DFT results

compound; case; functional; remark; energy of mixing from WS2 and WSe2 as such sheets [meV/atom]
W3Se4S2; two-dimensional structure; PBEsol; doubtful: the cell and its end members may not have kept one structure; -2.261